We ran HSE on Ca1 S6 Sr1 [No. 81] and found that its hole effective mass (harmonic mean over directions) is 1.257 m0 and its energy of mixing ΔE_mix (reference states: SrS3 and CaS3, both in space group P-421m) is 1.759 meV per atom.